First-principles data

## [Ge(C2H4O2)(OH)3]⁻ in aqueous solution, trigonal bipyramidal, singlet, ligand bound by 2 alcohol O; ligand, in any protonation state: ethylene glycol
ωB97M-V/SMD//B3LYP-D4 with no outer waters results
Ge IAO atomic charge: 1.67 e
intrinsic atomic orbital charge on the ethylene glycol ligand: -1.09 e
average intrinsic atomic orbital (IAO) charge per OH ligand: -0.53 e
partial charge on the most positive H atom from intrinsic atomic orbital analysis: 0.395 e